Simulation summary

Crystal	Space group	Theory	Largest thickness-shear coupling k² [%]	Maximum effective transverse piezoelectric coefficient e_31,f [C/m²]	Maximum piezoelectric energy-harvesting figure of merit (FOM) [GPa]
ordered Sr0.5Ca1.5Si	Pmc21	DFT-r2SCAN	1.3	0.35	0.53
ordered GaSb0.5P0.5	I-42d	DFT-r2SCAN	0.8	0.23	0.4
MgCdTe2	Pmn21	r²SCAN+rVV10 and r²SCAN	1.4	0.19	0.5
Be4 Na10 O17 Si4	P-43m	DFT-r2SCAN	2.9	0.33	1.6
Cu2CrS4	I-42m	r²SCAN+rVV10 and r²SCAN	0.6	0.09	0.1
SrGa2As2O7	R32	DFT-r2SCAN	0.5	0.20	0.41
Ca2BiSbO6	R3	DFT-r2SCAN	12.0	1.31	7.5
O6 Rh1 Sb1 Sn1	P42nm	DFT-r2SCAN	0.0	0.07	0.06